Mn_3 on the Ru(0001) surface with θ_H = 1 ML in fcc hollows, most stable isomer lying flat on the surface / r2SCAN+rVV10 / minimum Mn-Mn interatomic distance in the cluster: 2.62 Å / shortest distance to a surface H atom: 1.96 Å / net Bader charge of the cluster: 1.75 e / Σm_Hirshfeld over the cluster atoms (spin only): 4.2 μB / energy to detach the cluster from the support with its shape held frozen (positive if bound): 6.90 eV